First-principles data

crystal, symmetry, system, theory, result
CuGe2As3, Cc, -, PET-MAD-S 1.6 (machine-learned potential), bulk modulus 65 GPa
ZrGe2N4, "R3m, #160", -, PET-OMAD-S+D3(BJ) (machine-learned potential), elastic constant C44 93.81 GPa; Poisson's ratio (Hill average) 0.298; longitudinal speed of sound in a polycrystal 7.268 km/s; transverse speed of sound in a polycrystal 3.901 km/s; elastic Debye temperature 581.5 K
Ga3CuMg2, "Pmm2, #25", -, DFT-PBEsol, density of states within about 0.2 eV of the Fermi level 0.324 states/eV per atom
Pb5C3Ge2, "I-4m2, #119", -, HISS, theoretical band gap 0.00 eV
Cu3Rh2, "R-3m, #166", +1.5% biaxial strain parallel to (0001), DFT-HSE06, theoretical band gap 0.00 eV
Hf2Ge, "I4/mcm, #140", -3% biaxial strain parallel to (001), DFT-PBEsol, volume 18.1 Å³/atom
Nb2PtPd, P4/mmm, -, DFT-PBEsol, resistivity at 300 K 10.4 μΩ cm
WV, "Fd-3m, #227", +1.5% biaxial strain parallel to (111), WC, theoretical band gap 0.00 eV
IrLiSe2, "P-3m1, #164", -, DFT-PBEsol, formation energy -0.65 eV/atom
AlMo3CN, "P-3m1, #164", in the unit cell of Ti3AlCN, HISS, density of states within about 0.4 eV of the Fermi level 0.564 states/eV per atom
Hf3Ge3N8, R-3m, "+3% biaxial strain in the (11-20) plane, other dimensions held", PBE0, theoretical band gap 3.02 eV
Ge2TeS2, "Cc, #9", -, DFT-PBEsol, lattice constant a 9.060 Å; lattice constant b 14.39 Å; lattice constant c 6.710 Å; density 3.384 g/cm³; mean distance to the nearest neighbour 2.338 Å; β of the conventional cell 130.9 °